DFT results

PET-MAD-S 1.6 (machine-learned potential) gives rock-salt HfC [Fm3̄m] an average volume per atom of 12.5 A^3/atom.
DFT (PBEsol) gives orthorhombic PdPtCd₄Zn₂ [Pmm2] ((1+1) SL) a computed Eg of 0.00 eV.
rVV10 predicts that LaPd2Ga2 [P4/nmm] has a near-Fermi-level density of states (DOS, window half-width ≈ 0.4 eV) of 0.701 states/eV per atom.
DFT (LDA) gives a sheet of WSSe (two layers, turned 180°, S over W) (remark: doubtful) an E_vac − E_VBM of 4.60 eV.
DFT (PBE) gives hcp Ni [P6₃/mmc] (remark: doubtful) a magnetic moment of 0.59 μ_B/atom. Measurements on Ni (Fm-3m) find a saturation moment per atom of 0.616 μB (near 0 K).
hybrid DFT (HSE06) predicts that orthorhombic RbAuTe [Pmma] has a computed Eg of 1.52 eV.
DFT (PBE) predicts that a sheet of SnSSe (two layers, turned 180°, S over Se) has a computed Eg of 0.55 eV.
SevenNet-l3i5 (machine-learned potential) gives triclinic HfGeZr₂O₈ [P1] ((1+1) SL) a formation energy of -2.93 eV per atom.